Calculated properties

[LAK on r2SCAN geometries] glassy InGaZnO4, O atom (bonded to 3 In and 1 Ga at 1.91 to 2.40 Å), pristine, quenched model 8 (remark: such values missed their lab check; a learned potential made the glass): quadrupole coupling C_Q of ¹⁷O = 3.76 MHz
[transition-state theory on r2SCAN+rVV10] methylated a-SiO2 slab modeling SiOCH, bearing 2.8 Si-CH3 groups and 1.4 OH groups per nm², NH3 adsorbed on a full inhibitor layer of (dimethylamino)trimethylsilane (bound by SiMe3(NMe2) + H* → SiC3H9* + C2H7N; 0.7 per nm²), at a gas pressure of 10 Pa, in a 1.45 nm² simulation cell (remark: this method missed its lab check on layers' densities and losses; one patch of a glass that a learned potential made; the slab may have a lower form): log10 of the equilibrium fractional coverage by the intact molecule, ignoring reactions (250 °C) = -6.9
[PBEsol ΔSCF on r2SCAN+rVV10 geometries] clean (110) surface of molybdenum, C atom (bonded to 3 H and C; C-C 1.51 Å) of intact adsorbed acetone, surface coverage 0.89 nm⁻² (remark: not checked against measurements): core-level C 1s binding-energy shift (relative to C bonded to 3 H and C in gaseous acetone, after adding the adsorbate-free surface's work function) = -1.85 eV
[B2GP-PLYP-D3(BJ)//ωB97X-D3(BJ)] reaction ZrH2F2(g) + e⁻ → ZrHF2⁺(g) + H⁻(g) + e⁻ (remark: not checked against measurements): thermochemical threshold energy at 0 K = 10.29 eV
[HSE06-D3(BJ)//r2SCAN+rVV10] Si(100) (2×1) reconstructed surface with every dimer atom capped by one H, reaction GeCl4 → GeCl3* + Cl* (opening one of the surface's Si-Si bonds), simulation cell cross-section 1.18 nm² (remark: r2SCAN+rVV10 missed its lab check on barriers; from a constrained structure, not a true saddle): activation barrier (from the adsorbed state) = 1.54 eV, transition-state energy (relative to the separated reactants) = 1.06 eV
[hybrid DFT (HSE06)] monoclinic zirconium oxide in #14, copper atom occupying a zirconium lattice site, charge -2, spin 1/2, about C1 symmetry, nucleus: O with 1 Cu at 1.96 Å and 3 Zr at 2.13 to 2.25 Å, 1.96 Å from the atom with the most spin: net p spin on the atom (in its PAW sphere) = 0.038 electrons
[HSE06 ΔSCF on r2SCAN+rVV10 geometries] hydroxylated monoclinic HfO2(-111), with 2.3 terminal OH and 2.3 bridging OH per nm², F atom (bonded to C; F-C 1.31 Å) of intact adsorbed hexafluorobutadiene, coverage 0.76 per nm² (remark: its lab check passed, but had no case like this; a bond of the surface opens): core-level F 1s binding energy (from the vacuum level of the adsorbate-free surface, calibrated to one measured line) = 693.32 eV
[r2SCAN+rVV10] layered hexagonal (held flat) Al0.75Sc0.25N with Ga on 16.7% of the cation sites, clamped to the wurtzite phase's (0001) plane at -2% biaxial strain, one quasi-random Al28Sc12Ga8N48 cell: effective coordination number of Al = 3.1, mean bond length of Al = 1.789 Å, effective coordination number of Ga = 3.0, mean bond length of Ga = 1.815 Å, effective coordination number of Sc = 4.0, mean bond length of Sc = 1.999 Å
[ωB97M-V//ωB97X-D3(BJ)] the gas-phase dissociation RuBr2(CO)3⁻ → RuBr(CO)3 + Br⁻ (remark: not checked against measurements): dissociation energy at 0 K = 1.93 eV
[rev-vdW-DF2] CH3C(C)CC(CH3)CO adsorbed on Ru(10-11): net Bader charge on the adsorbate = -1.48 e, work function change on adsorption (one adsorbate per 0.93 nm²) = -0.77 eV, highest harmonic wavenumber of the adsorbate = 3030 cm-1
[r2SCAN-D4/SMD//B3LYP-D4 with no outer waters and a literature proton hydration energy] [Ni(C6H5O2)(H2O)4]⁺(aq) = [Ni(C6H4O2)(H2O)4](aq) + H⁺(aq), ligand, in any protonation state: catecholate (remark: the same calculation in ωB97M-V/SMD missed its lab check; the method's mean absolute error on like measurements is 4.0 log units; a structure keeps a stray imaginary mode): pKa at 25 °C = 5.0
[ωB97X-D3(BJ)] gaseous IrCp(py)⁻, doublet, rearranged, anion of: (cyclopentadienyl)(pyridine)iridium (remark: the ion is at best metastable): Ir-N distance = 3.488 Å
[rev-vdW-DF2] dissociation of adsorbed Ti(CH2)(CH3) to adsorbed Ti(CH3) and CH2 on Si-terminated TiSi(210) (lattice constants b < c < a) (remark: this method missed its lab check): activation barrier from the adsorbed reactant = 0.80 eV
[optB88-vdW//rev-vdW-DF2] reaction of adsorbed NH3 with adsorbed F to form adsorbed NH2 and adsorbed HF on the Si-terminated (111) surface of TiSi2 in the C54 structure (remark: not checked against measurements): reaction energy (each species adsorbed separately) = 0.90 eV
[r2SCAN+rVV10//rev-vdW-DF2] atomic Cl adsorbed on Rh(111) (remark: the same calculation in rev-vdW-DF2 missed its lab check; the slab's lower magnetic state isn't used): adsorption energy (negative if bound) = -3.81 eV, formation energy (against HCl(g) and H2(g)) = -1.54 eV
[B2GP-PLYP-D3(BJ)//ωB97X-D3(BJ)] gas-phase dissociative electron attachment e⁻ + InH2(hmds) → InH2⁻ + hmds, hmds: bis(trimethylsilyl)amido (remark: not checked against measurements): thermochemical threshold energy at 0 K = 2.36 eV
[HSE06 (relaxed in HSE06)] oxygen interstitial defect in a-Ga-Zn-O, Ga/Zn = 1/2, incorporated as peroxide when the defect charge is 0, one O forming bonds of 1.92 and 2.08 Å to Zn, the other of 1.88 Å to Ga and 2.03 Å to Zn (remark: a learned potential made the glass; not checked against measurements, and a related check on crystals missed; the RPA puts such levels lower in energy; one site in one model; includes a lasting rearrangement of the glass): transition level below conduction band (0/-2) = 1.37 eV
[DFT (LDA)] t-phase Hf0.5Zr0.5O2 (space group P42/nmc) with 6.25 cation% Ti, epitaxially strained to the (111) plane of the polar phase at -1% biaxial strain, in its own lowest-energy orientation, single Hf15Zr15Ti2O64 SQS (remark: not checked against measurements; the tetragonal cell is distorted, and is tetragonal only on average): theoretical band gap (counting any defect levels) = 3.45 eV
[vdW-DF2] AlMe3 adsorbed on bare Ti(0001), coverage 0.84 per nm², intact (remark: at best metastable, as a reacted form is lower in r2SCAN+rVV10): shortest bond from adsorbate Al to surface Ti = 2.75 Å
[DFT (r2SCAN)] rhombohedral SnP3 (tin triphosphide) in #166, r2SCAN-relaxed structure: ballistic conductance per area (across the (0001) plane) = 0.337 ×10¹⁵ S/m², ballistic conductance per area (across the (10-10) plane) = 0.238 ×10¹⁵ S/m², ballistic conductance per area (across the (11-20) plane) = 0.244 ×10¹⁵ S/m², ballistic conductance per area (across the (10-11) plane) = 0.262 ×10¹⁵ S/m²
[r2SCAN ΔSCF] antiferrodistortive strontium titanium oxide, titanium vacancy adjacent to a hydrogen interstitial defect, charge -3, atom: Ti with 6 O at 1.78 to 2.06 Å, 3.9 Å from the defect (remark: such values missed their lab check, which had only other elements): core-level Ti 2p binding-energy shift (relative to the perfect crystal) = -0.44 eV, initial-state part of the Ti 2p shift (relative to the perfect crystal) = -0.65 eV, final-state (screening) part of the Ti 2p shift (relative to the perfect crystal) = 0.21 eV
[PBE0-D3(BJ)] the gas-phase reaction SiCl3(NEt2) → SiHCl3 + EtN=CHMe: magnitude of the transition state's imaginary frequency = 670 cm-1, C-H distance in the transition state (breaking bond) = 1.841 Å, Si-N distance in the transition state (breaking bond) = 1.807 Å, Si-H distance in the transition state (forming bond) = 1.615 Å